Simulation summary

| Compound | Case | Method | Remark | net Bader charge of the oxygen atom in the ground state [e] | Bader charge on O in the core-hole state, including the charge of the hole [e] |
|---|---|---|---|---|---|
| clean m-HfO₂(1̄11) | surface O atom (bonded to 2 Hf, and to B of the adsorbate; level with the adsorbate-free surface's top heavy atom) beside reacted B2H6 (rearranged), coverage 0.76 × 10¹⁴ cm⁻² | r²SCAN on r²SCAN+rVV10 geometries | other products may be lower | -1.46 | -0.87 |